compound, case, method, remark, result
bare (0001) face of ruthenium, "reaction RuCp2 → C10H9Ru* + H* (by C-H scission; RuCp2 = bis(cyclopentadienyl)ruthenium), slab cell with a surface area of 1.01 nm²", optB88-vdW//r2SCAN+rVV10, not checked against measurements, E(adsorbed products) − E(separated reactants) -2.11 eV
OH-terminated amorphous Ta2O5 (4.7 OH nm⁻²), "reaction [C6H6N]* + HfCl4 → Cl* + [C6H6N]HfCl3 at a full inhibitor layer of aniline (bound by aniline + OH* → C6H6N* + H2O; 3.9 per nm²), less one molecule per cell,, slab cell with a surface area of 1.27 nm²", ωB97M-V//r2SCAN+rVV10, not checked against measurements; in the adsorbed product the ligand only bridges to the surface; one patch of a glass that a learned potential made; the slab has a lower form, E(adsorbed products) − E(separated reactants) -1.08 eV
borophosphosilicate glass (BPSG) with 3 B and 2 P atoms per 14 Si atoms (Si28B6P4O75 cell), "reaction B-O + H2 → B-H + H-O of one molecule with one B-O bond, at a single typical bond 1.35 Å long, where the attacked boron has 3 B–O bonds and the leaving oxygen has 1 O–B and 1 O–Si bonds 142° apart", r2SCAN on r2SCAN+rVV10 geometries, the same calculation in r2SCAN+rVV10 missed its lab check on reaction energies; the glass is a bond-switching model, reaction energy relative to the gas-phase molecule and the pristine glass (negative = exothermic) 1.01 eV
the reaction Pt(CH3)3(Cp)* → Pt(CH3)2(Cp)* + CH3* on Si-terminated PtSi(011) (axes b < a < c), -, r2SCAN+rVV10//rev-vdW-DF2, this method puts whole depositions too far uphill, reaction energy with each species adsorbed separately -3.38 eV